Calculated properties

- Zr3Co2Sn3 (Cmcm), 119Sn Mössbauer resonance: DFT-r2SCAN average isomer shift relative to CaSnO3 or SnO2 1.63 mm/s
- C15H11NO4 (P-1): DFT-HSE06 computed min. direct gap 3.68 eV, computed E_g (with SOC) 3.68 eV
- YFe5Ga7 (Imm2): DFT-r2SCAN volume 14.6 Å³/atom
- Sc4TiAu5 (P4/mmm): DFT-r2SCAN interband contribution to ε_2 at 3 eV 7.0, interband contribution to ε_2 at 5 eV 7.5
- Ba2Pd3AgGe4 (P-4m2): DFT-r2SCAN partial DOS of Ba 5d states at E_F per eV and Ba atom 0.52, partial DOS of Pd 4d states at E_F per eV and Pd atom 0.29, partial DOS of Ag 4d states at E_F per eV and Ag atom 0.11, partial DOS of Ge 4s states at E_F per eV and Ge atom 0.042, partial DOS of Ge 4p states at E_F per eV and Ge atom 0.66
- BaNi2Ge2 (Cmcm): DFT-r2SCAN Ni–Ge nearest-neighbor distance 2.31 angstrom, Ba–Ge nearest-neighbor distance 3.34 angstrom
- YIrGaAl4 (P4/mmm): DFT-r2SCAN Fermi-level density of states 0.22 per eV per atom
- LaCoSn (C2/m): DFT-r2SCAN ΔH_f -0.44 eV/atom